{"compound": "hexagonal V3Nb3Ge2Si", "space_group": "P-62m, hexagonal", "system": "at p = 5 GPa", "method": "PBEsol", "a-axis length [Å]": 6.713, "unit-cell parameter c [Å]": 3.347, "density [g/cc]": 7.688, "⟨dNN⟩ [Å]": 2.509, "shortest V nearest-neighbour distance [Å]": 2.385, "longest V–neighbour distance in the first coordination sphere [Å]": 2.943}
{"compound": "tetragonal Ba2Sc2O5", "space_group": "P4/mmm, tetragonal", "method": "HSE06", "theoretical minimum vertical band gap [eV]": 2.986, "Hill shear modulus [GPa]": 48.25, "VRH-averaged elastic modulus E [GPa]": 127.1, "elastic stiffness coefficient c11 [GPa]": 174.1, "elastic stiffness coefficient c12 [GPa]": 143.6, "elastic stiffness coefficient c13 [GPa]": 65.20}
{"compound": "RbLiPbF6", "space_group": "P312", "system": "on the lattice of RbLiGeF6", "method": "HSE06", "remark": "doubtful", "hole effective mass mh* harmonically averaged over directions [m0]": 4.541}
{"compound": "CH7Ga3O", "space_group": "P-1", "method": "LDA", "theoretical band gap [eV]": 2.49}
{"compound": "fcc ruthenium", "system": "ε_biax = +1% in the (111) plane", "method": "r²SCAN", "a-axis length [Å]": 3.804, "density [g/cc]": 12.20, "⟨dNN⟩ [Å]": 2.676, "shortest Ru nearest-neighbour distance [Å]": 2.676, "longest Ru–neighbour distance in the first coordination sphere [Å]": 2.703, "relative change in the (111) interplanar spacing [%]": -0.520, "experiment": "unstrained Ru (close-packed hexagonal, P63/mmc): density 12.37 g/cm³ (298 K)"}
{"compound": "orthorhombic Pb2Si2CGe3", "space_group": "Cmm2, orthorhombic", "method": "r²SCAN", "formation energy from the elements [eV atom⁻¹]": 0.44}
{"compound": "trigonal TaCr3Al2C2", "space_group": "P3m1, trigonal", "method": "MS-PBEl", "volume per atom [Å³ per atom]": 11.9}
{"compound": "V10Ru", "space_group": "C2/m", "system": "+1% biaxial strain in the (001) plane", "method": "PET-OMat-S (machine-learned potential)", "strain energy [meV per atom]": 0.996, "half-trace of the in-plane stress tensor (compression negative) [GPa]": 1.220}